amorphous InGaZnO4 (cooled at 270 K/ps), Zn atom (with a share of the trapped electrons; neighbours O at 1.98, 2.17 and 2.20 Å; nearest metal In at 2.58 Å; 1.57 Å from the defect) at an O vacancy holding one H (charge -1; as H on metal; the missing O was bonded to 1 In, 1 Ga and 1 Zn; nearest metals Zn at 1.6 Å, In at 2.0 Å, Ga at 2.5 Å, Zn at 3.1 Å and Zn at 3.5 Å) | DFT (r2SCAN) (remark: not checked against measurements; a learned potential made the glass; it may ionize in a larger cell; metals trap two of the electrons, and in HSE06 such forms are almost never as stable as charge +1; includes a lasting rearrangement of the glass; without the cell's charged background, about 0.2 eV higher per unit of positive charge; with the core hole its sign may differ) | initial-state Zn 1s core-level binding energy shift relative to the Zn average in the defect-free film 0.67 eV | initial-state contribution to the Zn 1s binding energy shift, referenced to the same atom with no defect present 0.59 eV